Simulation summary

r2SCAN on r2SCAN+rVV10 geometries gives intact adsorbed CoCp2 on bare Ir(111) slab (areal coverage of 0.98 per square nanometer) (remark: partly dissociated, with a bond stretched by over 18%) a work function with the adsorbate of 3.79 eV.
r2SCAN on r2SCAN+rVV10 geometries gives intact adsorbed NMe3 on bare Rh(111) slab (areal coverage of 1.01 per square nanometer) a work function with the adsorbate of 3.92 eV.
r2SCAN on r2SCAN+rVV10 geometries predicts that intact adsorbed HfI4 on bare Ru(0001) slab (areal coverage of 0.99 per square nanometer) (remark: partly dissociated, with a bond stretched by over 18%) has a work function with the adsorbate of 3.81 eV.
r2SCAN on r2SCAN+rVV10 geometries predicts that the adsorbed product of the step MoCl5 → MoCl4* + Cl* on bare Mo(110) (coverage 0.89 per nm²) (remark: the product may have lower forms) has a work function with the adsorbate of 4.43 eV.
r2SCAN on r2SCAN+rVV10 geometries predicts that intact adsorbed 1,3-dimethylimidazol-2-ylidene on bare TiN(100) (coverage 0.86 per nm²) has a work function with the adsorbate of 1.63 eV.
r2SCAN on r2SCAN+rVV10 geometries gives intact adsorbed Sn(NMe2)4 on clean NiAl(110) surface (areal coverage of 1.08 per square nanometer) (remark: partly dissociated, with a bond stretched by over 18%) a work function with the adsorbate of 3.45 eV.
r2SCAN on r2SCAN+rVV10 geometries gives intact adsorbed SiMe3Cl on clean RuAl(110) surface (areal coverage of 1.00 per square nanometer) (remark: at best metastable, as a reacted form is lower) a work function with the adsorbate of 3.64 eV.
r2SCAN on r2SCAN+rVV10 geometries gives reacted SiH3Cl (split into ClH2Si (on Cu) and H (on Cu)) on bare Cu(111) slab (areal coverage of 1.14 per square nanometer) (remark: other products may be lower) a work function with the adsorbate of 4.84 eV.
r2SCAN on r2SCAN+rVV10 geometries gives reacted SiMe3Cl (split into C3H9Si (on Si and Ti) and Cl (on Ti)) on pristine C54 TiSi2(001) (areal coverage of 0.64 per square nanometer) (remark: the thin slab distorts; the surface is metastable, as it has a lower form; other products may be lower) a work function with the adsorbate of 3.77 eV.